Calculated properties

formula & space group & system & functional & remark & result \\
\hline
AlV$_4$C$_3$ MAX phase & - & +1.5% biaxial strain in the (0001) plane & CHGNet 0.3.0 (machine-learned potential) & - & cell volume per atom 11 Å^3/atom \\
lanthanum iron aluminum oxide (La$_2$FeAlO$_6$) & P4/mmm & - & WC & doubtful: it includes the strain energy of another functional's geometry & ΔE$_f$ -2.9 eV atom⁻¹ \\